r2SCAN ΔSCF on r2SCAN+rVV10 geometries run on hydroxyl-terminated wurtzite ZnO(0001) with bridging OH at a surface density of 5.6 nm⁻², O atom (in CH4InO; bonded to H and In, and to Zn of the surface) of the adsorbed product of the step O-InMe2* + H2O → O-InMe(OH)* + CH4 (earlier: InMe3 binds at O-H and loses Me as CH4), coverage 0.92 per nm² (remark: its lab check passed, but had no case like this; the slab has an unscreened polarization field; the product may have lower forms) finished: final-state contribution to the O 1s core-level shift relative to the substrate peak = 1.04 eV